DFT results

We ran r2SCAN on the (100) surface of Lu₂Pd₂Pb [#127] (3.8 Å thick film) and found that its density of states within about 0.2 eV of the Fermi energy is 0.601 states/eV per atom.